DFT results

With r2SCAN, we obtain for the (001) surface of LiMnPd14S16 [Cm] a surface energy of 0.83 J/m².
With LDA, we obtain for Na2Ti4Nb4VN11 [R-3m] (remark: the magnetic order is undecided) a net moment of 0.00 μB per atom.